Calculations on Nb₅Ir [Cmmm] with DFT-r2SCAN yield a shear modulus of 83 GPa and a Young's modulus of 221 GPa.

Calculations on Li₄Zr₃S₈ [R3̄m] with DFT-r2SCAN yield a shear modulus of 31 GPa and a Young's modulus of 77 GPa.

Calculations on TiNb2N [P4/nmm] with DFT-r2SCAN yield a shear modulus of 48 GPa and a Young's modulus of 134 GPa.

Calculations on Ni₃Pt₄Zn [I4/mmm] with DFT-r2SCAN yield a shear modulus of 87 GPa and a Young's modulus of 230 GPa.

Calculations on Sr2Cd6Sn3 [P-62m] with r²SCAN+rVV10 yield a shear modulus of 25 GPa and a Young's modulus of 63 GPa.

With DFT-r2SCAN, we obtain for NaBa₃SbO₆ [R3̄c] a shear modulus of 44 GPa and a Young's modulus of 113 GPa.

With DFT-r2SCAN, we obtain for CaRh₂Sn₂ [P4/nmm] a shear modulus of 25 GPa and a Young's modulus of 69 GPa.

Calculations on Fe₃Co₄ [I4/mmm] with DFT-r2SCAN yield a shear modulus of 96 GPa and a Young's modulus of 248 GPa.